At the LAK on r2SCAN geometries level, a Ga atom (bonded to 4 O at 1.81 to 1.86 Å) (the lower in coupling of 2 such) in amorphous In-Ga oxide (In:Ga = 1:5) (defect-free, quenched sample 8) (remark: such values missed their lab check; a learned potential made the glass) shows a ⁷¹Ga C_Q of 16.4 MHz. At the r2SCAN meta-GGA level, a Ga atom (bonded to 4 O; 3.60 Å from the defect) at an O vacancy with one H 2.1 Å away (charge -1; as H on metal; the missing O was bonded to 3 Ga; the metals nearest to the vacant site are Ga at 1.7 Å, In at 1.7 Å, Ga at 2.7 Å, Ga at 3.3 Å and Ga at 3.4 Å) in amorphous indium-gallium oxide (1:1 In:Ga) (remark: such values missed their lab check; a learned potential made the glass; metals trap two of the electrons, and in HSE06 such forms are almost never as stable as charge +1; includes a lasting rearrangement of the glass) shows a ⁷¹Ga C_Q of 14.2 MHz and an EFG asymmetry parameter η of 0.70. At the LAK on r2SCAN geometries level, a Ga atom (neighbours O at 1.86, 1.87 and 1.90 Å; H at 1.55 Å; nearest metal Zn at 2.96 Å; 1.55 Å from the defect) at an O vacancy holding one H (charge +1; as H on metal; the missing O was bonded to 1 In and 3 Ga; nearest metals Ga at 1.9 Å, Ga at 2.1 Å, Ga at 2.5 Å, In at 2.5 Å and Ga at 3.2 Å) in amorphous In-Ga-Zn-O (In:Ga:Zn = 1:4:1) (remark: such values missed their lab check; a learned potential made the glass; the sign means little, as η is near 1) shows a ⁷¹Ga C_Q of 26.2 MHz and an EFG asymmetry parameter η of 0.91. At the r2SCAN with semicore states level, a Ga atom (bonded to 4 O at 1.82 to 1.94 Å) in amorphous gallium-zinc oxide (5:1 Ga:Zn) (pristine, quenched model 6) (remark: such values missed their lab check; a learned potential made the glass) shows a ⁷¹Ga C_Q of -26.5 MHz. According to LAK on r2SCAN geometries, a Ga atom (bonded to 4 O; 2.84 Å from the defect) at interstitial H (charge +1; as a hydroxyl; nearest metals Ga at 2.4 Å, In at 2.8 Å, Ga at 2.8 Å, In at 3.0 Å and Ga at 3.1 Å) in amorphous indium-gallium oxide (1:2 In:Ga) (remark: such values missed their lab check; a learned potential made the glass) has a ⁷¹Ga C_Q of 19.0 MHz. According to HSE06 on r2SCAN geometries, a Ga atom (bonded to 5 O; 3.39 Å from the defect) at an O vacancy with one H 3.9 Å away (charge -1; as H on metal; the missing O was bonded to 1 In, 2 Ga and 1 Zn; the metals nearest to the vacant site are Zn at 1.5 Å, Ga at 1.8 Å, Ga at 2.1 Å, Zn at 2.6 Å and In at 3.6 Å) in amorphous In-Ga-Zn-O (In:Ga:Zn = 2:3:1) (remark: such values missed their lab check; a learned potential made the glass; metals trap two of the electrons, and in HSE06 such forms are almost never as stable as charge +1) has a ⁷¹Ga C_Q of -29.9 MHz. According to HSE06 on r2SCAN geometries, a Ga atom (bonded to 4 O; to 5 O without the defect; 2.81 Å from the defect) at an O vacancy (charge +2; the missing O was bonded to 3 Ga; nearest metals Ga at 2.2 Å, Ga at 2.5 Å, Ga at 2.6 Å, Ga at 2.8 Å and Ga at 3.1 Å) in amorphous indium-gallium oxide (2:1 In:Ga) (remark: such values missed their lab check; a learned potential made the glass; the structure isn't a minimum in HSE06) has a ⁷¹Ga C_Q of 34.6 MHz. According to r2SCAN meta-GGA, a Ga atom (bonded to 5 O; 2.00 Å from the defect) at an O vacancy (charge +2; the missing O was bonded to 3 Ga; nearest metals Ga at 1.7 Å, Ga at 2.0 Å, Ga at 2.8 Å, Ga at 3.3 Å and Ga at 3.3 Å) in amorphous form of Ga2O3 (remark: such values missed their lab check; a learned potential made the glass; includes a lasting rearrangement of the glass) has a ⁷¹Ga C_Q of 25.5 MHz and an EFG asymmetry parameter η of 0.14. At the r2SCAN with semicore states level, a Ga atom (bonded to 4 O at 1.81 to 1.94 Å) (the higher in coupling of 2 such) in amorphous gallium-zinc oxide (2:1 Ga:Zn) (pristine, quenched model 7) (remark: such values missed their lab check; a learned potential made the glass) shows a ⁷¹Ga C_Q of 23.3 MHz. At the LAK on r2SCAN geometries level, a Ga atom (bonded to 4 O; 2.58 Å from the defect) at interstitial H (charge +1; as a hydroxyl; nearest metals Zn at 2.3 Å, Zn at 2.4 Å, Zn at 2.4 Å, Ga at 2.6 Å and Zn at 3.1 Å) in amorphous gallium-zinc oxide (1:5 Ga:Zn) (remark: such values missed their lab check; a learned potential made the glass; includes a lasting rearrangement of the glass) shows a ⁷¹Ga C_Q of 13.4 MHz. At the r2SCAN meta-GGA level, a Ga atom (bonded to 5 O; 3.01 Å from the defect) at an O vacancy (charge +2; the missing O was bonded to 3 Ga and 1 Zn; nearest metals Ga at 2.1 Å, Ga at 2.3 Å, Ga at 2.3 Å, Zn at 2.4 Å and Ga at 3.0 Å) in amorphous In-Ga-Zn oxide (In:Ga:Zn = 1:3:2) (remark: such values missed their lab check; a learned potential made the glass) shows a ⁷¹Ga C_Q of -20.7 MHz and an EFG asymmetry parameter η of 0.16. According to r2SCAN meta-GGA, a Ga atom (bonded to 4 O; 3.55 Å from the defect) at an O vacancy holding two H (charge +2; as one H on metal and a hydroxyl; the missing O was bonded to 1 Ga and 3 Zn; nearest metals Zn at 1.7 Å, Zn at 2.0 Å, Zn at 2.9 Å, Ga at 3.0 Å and Zn at 3.1 Å) in amorphous gallium-zinc oxide (1:2 Ga:Zn) (remark: such values missed their lab check; a learned potential made the glass; includes a lasting rearrangement of the glass; the sign means little, as η is near 1) has a ⁷¹Ga C_Q of -8.4 MHz and an EFG asymmetry parameter η of 0.98. At the r2SCAN meta-GGA level, a Ga atom (bonded to 5 O; 3.24 Å from the defect) at an O vacancy (charge 0; the missing O was bonded to 1 Ga and 3 Zn; nearest metals Zn at 1.6 Å, Zn at 1.6 Å, Zn at 1.9 Å, Ga at 2.2 Å and Ga at 3.2 Å) in amorphous gallium-zinc oxide (1:1 Ga:Zn) (remark: such values missed their lab check; a learned potential made the glass) shows a ⁷¹Ga C_Q of -23.4 MHz and an EFG asymmetry parameter η of 0.38. At the HSE06 on r2SCAN geometries level, a Ga atom (bonded to 4 O; 3.69 Å from the defect) at an O vacancy (charge 0; the missing O was bonded to 1 In, 1 Ga and 1 Zn; nearest metals Ga at 1.7 Å, In at 1.8 Å, Zn at 1.9 Å, Ga at 3.7 Å and In at 4.0 Å) in amorphous In-Ga-Zn oxide (In:Ga:Zn = 1:2:1) (remark: such values missed their lab check; a learned potential made the glass) shows a ⁷¹Ga C_Q of 15.9 MHz.